Formula	Symmetry	System	Functional	Result
Nb2Hf3Se8Te2	P3m1, #156	-	GGA-PBE	DOS within ~0.4 eV of EF 0.400 states/eV per atom
W3TaS4Se4	P3m1	+0.8% biaxial strain in the (0001) plane	PBE+D3(BJ)	DOS within ~0.4 eV of EF 0.193 states/eV per atom; strain-induced change in total energy 1.774 meV atom⁻¹; mean in-plane normal stress in the tension-positive convention 2.001 GPa
Ni7Al2Ge2	P-6m2	-	GGA-PBE	DOS within ~0.4 eV of EF 0.524 states/eV per atom
Nb3CN2	C2/m, #12	-1.5% biaxial strain in the (001) plane	GGA-PBE	DOS within ~0.4 eV of EF 0.425 states/eV per atom; strain-induced change in total energy 8.771 meV atom⁻¹; mean in-plane normal stress in the tension-positive convention -8.285 GPa